Cl substituting for Ir at the Σ3 (111)[1-10] symmetric tilt grain boundary in CsCl-type IrAl, substituting on the most compressed Ir site, one solute atom per 0.62 nm²
functional: r2SCAN
remark: not checked against measurements; the solute relaxes over 1 Å off that site
segregation energy from substitutional solution in the IrAl bulk (negative when the solute is bound): -0.99 eV